First-principles data

formula  system  functional  remark  result
unsupported (101) nanosheet comprising 6 cationic layers of t-HfO2 (P42/nmc)  indexed on a 3.6 × 3.6 × 5.2 Å cell, 1×2 cell, bare, doped with 2 Y for Hf and 1 O vacancy per 89 Å² cell, dopants in the outermost cation layer  PBEsol on r²SCAN+rVV10 geometries  not checked against measurements; the doped film is only metastable  dopant solution energy (bixbyite Y2O3 consumed, monoclinic HfO2 formed) -0.976 eV per Y; doping-induced change in the vacuum level difference (dopant-side surface minus opposite surface) -0.15 eV
free-standing (001) slab of polar orthorhombic (Pca21) Hf0.5Zr0.5O2 with 6 cation layers  polar axis c, Hf and Zr in alternate planes, 1×2 cell, with 2 × (OH⁻ added on the positive face and H⁺ added on the negative face), doped with 2 Y for Hf and 1 O vacancy per 53 Å² cell, dopants in the outermost cation layer at the polarization's positive face  r²SCAN on r²SCAN+rVV10 geometries  not checked against measurements; includes a lasting rearrangement of the host  dopant solution energy (bixbyite Y2O3 consumed, monoclinic HfO2 formed) -0.276 eV per Y
8-cation-layer α-Al2O3(01-12) slab (corundum, R-3c) in vacuum  indexed on a 4.8 × 4.8 × 13.0 Å cell, 2×2 cell, bare, doped with 1 Y for Al per 97 Å² cell, dopants in the outermost cation layer  r²SCAN on r²SCAN+rVV10 geometries  not checked against measurements  solution energy (taking up bixbyite Y2O3 and giving off corundum) 0.058 eV per Y; doping-induced change in the vacuum level difference (dopant-side surface minus opposite surface) -0.97 eV